Simulation summary

PdNiGeSi in Pmn2₁, (100) surface, 3.4 Å thick layer | DFT (LDA) | DOS within ~0.2 eV of EF 0.484 states/eV per atom
PdCrSb₂ in P3̄m1, (101̄0) surface, 14.1 Å thick layer | DFT-PBEsol | DOS within ~0.2 eV of EF 0.568 states/eV per atom | spin polarization P close to the Fermi level 11.44 % | maximum spin magnetic moment on a single atom 3.046 Bohr magnetons
C49 zirconium disilicide | DFT (LDA) | DOS within ~0.2 eV of EF 0.231 states/eV per atom
1T-cobalt ditelluride, freestanding sheet, 1 monolayer | DFT-PBE | DOS within ~0.2 eV of EF 0.679 states/eV per atom
Ta₂W in P4/mmm, (110) surface, 9.2 Å thick layer | r²SCAN+rVV10 (remark: doubtful) | DOS within ~0.2 eV of EF 0.894 states/eV per atom
MnP-type tungsten phosphide in Pnma, (001) surface, 9.3 Å thick layer | DFT-PBEsol | DOS within ~0.2 eV of EF 0.545 states/eV per atom
IrPdSi₂ in Pmn2₁ | DFT-PBE | DOS within ~0.2 eV of EF 0.184 states/eV per atom
Nb2Mo3 in C2/m, (001) surface, 13.7 Å film | DFT-PBEsol | DOS within ~0.2 eV of EF 0.783 states/eV per atom
TaWS₂Se₂ in Pm, freestanding sheet, number of layers: 2 | DFT-PBE | DOS within ~0.2 eV of EF 0.496 states/eV per atom
Re₂Cr in P3̄m1, (0001) surface, 19.7 Å thick layer | DFT-PBEsol (remark: doubtful) | DOS within ~0.2 eV of EF 1.087 states/eV per atom
PtCu2 in C2/m, (100) surface, 15.8 Å film | DFT-PBEsol | DOS within ~0.2 eV of EF 0.533 states/eV per atom
Au2InSb in P21/m | WC (remark: doubtful) | DOS within ~0.2 eV of EF 0.397 states/eV per atom